{"formula": "palladium in fcc copper at the (111)/(-1-15)[1-10] asymmetric tilt boundary (Σ = 9)", "case": "solute coverage of one atom per 1.00 nm²", "xc": "r2SCAN", "remark": "not checked against measurements", "solute segregation energy at the fracture surface, lowest-energy site of both surfaces, relative to a substitutional site in bulk Cu (negative means attraction to the surface) [eV]": -0.25}